{"compound": "gaseous GeH3(NHMe)", "system": "name: (methylamino)germane", "method": "ωB97X-D3(BJ)", "largest ∠H–Ge–N [°]": 113}
{"compound": "gas-phase reaction V(NtBu)(NEtMe)3 → V(NtBu)(NEtMe)2 + NEtMe", "method": "ωB97M-V//PBE0-D3(BJ)", "remark": "not checked against measurements", "bond strength as the dissociation enthalpy at T = 298 K [kJ/mol]": 269.5, "ΔG (298 K, 1 bar) [kJ/mol]": 205, "ΔG (500 K, 1 bar) [kJ/mol]": 160, "ΔG (700 K, 1 bar) [kJ/mol]": 116}